Task: estimate the LAK on r2SCAN geometries result for a Zn atom (bonded to 4 O; 3.51 Å from the defect) at interstitial H (charge +1; as a hydroxyl; nearest metals Zn at 2.4 Å, In at 2.7 Å, In at 2.9 Å, Zn at 2.9 Å and In at 2.9 Å) in a-InGaZnO4 (remark: such values missed their lab check; a learned potential made the glass; includes a lasting rearrangement of the glass).
Answer: ⁶⁷Zn quadrupole coupling C_Q (eQV_zz/h) 32.2 MHz